Calculated properties

compound  system  functional  remark  result
amorphous HfO2 with 6.7 OH per nm²  reaction [C2H2N3]* + HfCl4 → Cl* + [C2H2N3]HfCl3* at a full inhibitor layer of 1,2,4-triazole (bound by triazole + OH* → C2H2N3* + H2O; 4.2 per nm²), 1.19 nm² cell, gas at 10 Pa  transition-state theory on r²SCAN+rVV10  not checked against measurements; from a constrained structure, not a true saddle; one patch of a glass that a learned potential made; the product can fall back, so it assumes a further step that takes 1 s; with estimated vibrations  log10 of the net rate per site in s⁻¹, ignoring competing reactions (150 °C) 0.2; log10 of the net rate per site in s⁻¹, ignoring competing reactions (250 °C) -0.5; log10 of the net rate per site in s⁻¹, ignoring competing reactions (350 °C) -2.5
amorphous SiO2 with 4.1 OH per nm²  reaction O-[C5H10F3Si]* + MoCl5 → O-MoCl4* + [C5H10F3Si]Cl at a full inhibitor layer of (dimethylamino)dimethyl(3,3,3-trifluoropropyl)silane (bound by SiMe2(C2H4CF3)(NMe2) + H* → SiC5H10F3* + C2H7N; 2.1 per nm²), 1.45 nm² cell, gas at 10 Pa  transition-state theory on optB88-vdW//r²SCAN+rVV10  not checked against measurements; one patch of a glass that a learned potential made; the slab has a lower form; with estimated vibrations  log10 of the net rate per site in s⁻¹, ignoring competing reactions (250 °C) -15.7; log10 of the net rate per site in s⁻¹, ignoring competing reactions (400 °C) -12.3; log10 of the net rate per site in s⁻¹, ignoring competing reactions (550 °C) -10.1
(0001) face of ruthenium with atomic oxygen adsorbed in one of every four hcp hollows (2×2 periodicity)  reaction Ru(EtCp)2 → C14H17Ru* + H* (by C-H scission, on the surface's metal atoms; Ru(EtCp)2 = bis(ethylcyclopentadienyl)ruthenium) at a full inhibitor layer of aniline (bound by aniline → C6H6N* + ½ H2; 4.0 per nm²), less one molecule per cell,, lateral cell area 1.76 nm², under 10 Pa of gas  transition-state theory on r²SCAN+rVV10  not checked against measurements; assumes that the H is carried off; with estimated vibrations  log10 of the net rate per site in s⁻¹, ignoring competing reactions (150 °C) -1.8; log10 of the net rate per site in s⁻¹, ignoring competing reactions (250 °C) -1.5; log10 of the net rate per site in s⁻¹, ignoring competing reactions (350 °C) -1.3
bare W(110) slab  reaction HfCl4 → HfCl3* + Cl* at a full inhibitor layer of phenol (bound by phenol → C6H5O* + ½ H2; 2.7 per nm²), less one molecule per cell,, lateral cell area 1.48 nm², under 10 Pa of gas  transition-state theory on rev-vdW-DF2//r²SCAN+rVV10  not checked against measurements; the product can fall back, so it assumes a further step that takes 1 s; with estimated vibrations  log10 of the net rate per site in s⁻¹, ignoring competing reactions (150 °C) -5.7; log10 of the net rate per site in s⁻¹, ignoring competing reactions (250 °C) -4.5; log10 of the net rate per site in s⁻¹, ignoring competing reactions (350 °C) -3.7
bare Cu(111) slab  reaction [C4H7O2]* + HfCp(NMe2)3 → NMe2* + [C4H7O2]Hf(C5H5)(NMe2)2* (HfCp(NMe2)3 = (cyclopentadienyl)tris(dimethylamido)hafnium) at a full inhibitor layer of butanoic acid (bound by nPrCOOH → C4H7O2* + ½ H2; 6.1 per nm²), lateral cell area 1.48 nm², under 10 Pa of gas  transition-state theory on optB88-vdW//r²SCAN+rVV10  not checked against measurements; a surface atom is drawn up, over an unknown barrier; from a constrained structure, not a true saddle; the final products' energy is unknown; with estimated vibrations  log10 of the net rate per site in s⁻¹, ignoring competing reactions (150 °C) -61.1; log10 of the net rate per site in s⁻¹, ignoring competing reactions (250 °C) -50.0; log10 of the net rate per site in s⁻¹, ignoring competing reactions (350 °C) -42.3
β-Si3N4(0001) with 6.0 OH and 6.0 NH per nm², carrying the product of O-H* + Mo(C6H6)2 → O-Mo(C6H6)(C6H6·H)*  reaction Mo(C6H6)(C6H6·H)* + H2 → MoH(C6H6)(C6H6·H)* + H* (with that H on an atom that held the fragment), lateral cell area 1.50 nm², under 10 Pa of gas  transition-state theory on r²SCAN+rVV10  not checked against measurements; a by-product's leaving isn't counted; a higher saddle may lie on the way; a lower path may exist; a product has no bond to the surface, and might desorb; other bonds change too; the product can fall back, so it assumes a further step that takes 1 s; the slab has a lower form; with estimated vibrations  log10 of the net rate per site in s⁻¹, ignoring competing reactions (150 °C) -8.7; log10 of the net rate per site in s⁻¹, ignoring competing reactions (250 °C) -7.1; log10 of the net rate per site in s⁻¹, ignoring competing reactions (350 °C) -7.6; log10 of the net rate per site in s⁻¹, ignoring competing reactions (450 °C) -8.1
amorphous MoO3 with 4.1 OH per nm² (a model of molybdenum's native oxide)  reaction O-[C4H12NSi]* + Hf(NMe2)4 → O-Hf(NMe2)3* + [C4H12NSi]NMe2 (Hf(NMe2)4 = tetrakis(dimethylamido)hafnium) at a full inhibitor layer of bis(dimethylamino)dimethylsilane (bound by SiMe2(NMe2)2 + H* → SiC4H12N* + C2H7N; 2.0 per nm²), less one molecule per cell,, 1.46 nm² cell, gas at 10 Pa  transition-state theory on HSE06-D3(BJ)//r²SCAN+rVV10  not checked against measurements; a structure isn't fully relaxed; from a constrained structure, not a true saddle; its electronic state is in doubt; may be too low, as electrons probably enter the slab's coarsely sampled conduction band; one patch of a glass that a learned potential made; other bonds change too; the separated products may be too high; with estimated vibrations  log10 of the net rate per site in s⁻¹, ignoring competing reactions (150 °C) -13.9; log10 of the net rate per site in s⁻¹, ignoring competing reactions (250 °C) -8.7; log10 of the net rate per site in s⁻¹, ignoring competing reactions (350 °C) -6.6
clean TiSi₂(001) with the C54 structure  reaction Si-[C3H9Si]* + Hf(NMe2)4 → Si-Hf(NMe2)3* + [C3H9Si]NMe2* (Hf(NMe2)4 = tetrakis(dimethylamido)hafnium) at a full inhibitor layer of (dimethylamino)trimethylsilane (bound by SiMe3(NMe2) → SiC3H9* + C2H6N*; 1.3 per nm²), lateral cell area 1.57 nm², under 10 Pa of gas  transition-state theory on rev-vdW-DF2//r²SCAN+rVV10  not checked against measurements; the slab has a lower form; with estimated vibrations  log10 of the net rate per site in s⁻¹, ignoring competing reactions (150 °C) -23.3; log10 of the net rate per site in s⁻¹, ignoring competing reactions (250 °C) -20.2; log10 of the net rate per site in s⁻¹, ignoring competing reactions (350 °C) -18.4
Mo(110), with half a layer of O in threefold hollows (2×1)  reaction [C6H6N]* + MoO2Cl2 → Cl* + [C6H6N]MoO2Cl at a full inhibitor layer of aniline (bound by aniline → C6H6N* + ½ H2; 3.9 per nm²), 1.82 nm² cell, gas at 10 Pa  transition-state theory on optB88-vdW//r²SCAN+rVV10  not checked against measurements; from a constrained structure, not a true saddle; with estimated vibrations  log10 of the net rate per site in s⁻¹, ignoring competing reactions (250 °C) -11.2; log10 of the net rate per site in s⁻¹, ignoring competing reactions (400 °C) -9.0; log10 of the net rate per site in s⁻¹, ignoring competing reactions (550 °C) -7.6
pristine TiN(100)  reaction [C6H6N]* + RuCpEt(CO)2 → Et* + [C6H6N]Ru(C5H5)(CO)2 (RuCpEt(CO)2 = dicarbonyl(cyclopentadienyl)(ethyl)ruthenium) at a full inhibitor layer of aniline (bound by aniline → C6H6N* + ½ H2; 4.5 per nm²), lateral cell area 1.78 nm², under 10 Pa of gas  transition-state theory on optB88-vdW//r²SCAN+rVV10  not checked against measurements; from a constrained structure, not a true saddle; the final products' energy is unknown; with estimated vibrations  log10 of the net rate per site in s⁻¹, ignoring competing reactions (150 °C) -69.5; log10 of the net rate per site in s⁻¹, ignoring competing reactions (250 °C) -56.6; log10 of the net rate per site in s⁻¹, ignoring competing reactions (350 °C) -47.8
bare Pt(111) slab  reaction Ru(tmm)(CO)3 → C7H5O3Ru* + H* (by C-H scission; Ru(tmm)(CO)3 = tricarbonyl(trimethylenemethane)ruthenium) at a full inhibitor layer of butylphosphonic acid (bound by BuPO3H2 → PC4H10O3* + ½ H2; 4.8 per nm²), lateral cell area 1.67 nm², under 10 Pa of gas  transition-state theory on r²SCAN+rVV10  not checked against measurements; from a constrained structure, not a true saddle; the final products' energy is unknown; with estimated vibrations  log10 of the net rate per site in s⁻¹, ignoring competing reactions (150 °C) -59.5; log10 of the net rate per site in s⁻¹, ignoring competing reactions (250 °C) -48.5; log10 of the net rate per site in s⁻¹, ignoring competing reactions (350 °C) -41.0